First-principles data

| Crystal | System | Theory | Remark | Shortest Ni(adsorbate)–Ni(surface) bond length [Å] | Shortest adsorbate-to-substrate Ni–Al bond distance [Å] | Shortest adsorbate-to-substrate N–Al bond distance [Å] | Internal Ni-N bond length of the adsorbate [Å] | Longest intra-adsorbate C-N bond length [Å] | Longest intra-adsorbate Ni-C bond length [Å] |
|---|---|---|---|---|---|---|---|---|---|
| Ni(Me-amd)2 adsorbed on Al/Ni-terminated NiAl(110) precovered with 2.4 Me-amd per nm² | 1.64 nm² cell, Me-amd: N,N'-dimethylacetamidinate | rev-vdW-DF2 | an adsorbed state may be short-lived | 2.53 | 2.63 | 2.01 | 1.95 | 1.47 | 2.25 |